First-principles data

compound & space group & functional & net magnetization [Bohr magnetons per atom] \\
\hline
Cs$_{2}$NiO$_{3}$ & C2/m & DFT (r2SCAN) & 0.0 \\
Co$_{3}$F$_{8}$ & Cmmm & DFT (r2SCAN) & 0.0 \\
NiO$_{3}$Pt & R-3 & DFT-PBE & 0.0 \\
InS & C2/m & DFT-PBE & 0.0 \\
Co$_{4}$CuY & P-3m1 & DFT (r2SCAN) & 1.0 \\
CaTl2Pb2 & Cmmm & r2SCAN+rVV10 & 0.0 \\
Ag$_{3}$Au$_{2}$Rb$_{2}$ & R-3m & DFT (r2SCAN) & 0.0 \\
PTi$_{3}$ & Cmcm & DFT (r2SCAN) & 0.0 \\
As$_{3}$Be$_{6}$P & P4$_{2}$/nmc & r2SCAN+rVV10 & 0.0 \\
ClCsO$_{3}$U & P2$_{1}$/m & DFT-PBE & 0.0 \\
Co2O3 & R-3c & r2SCAN+U & 0.0 \\
Ca2PuF7 & Immm & DFT (r2SCAN) & 0.0 \\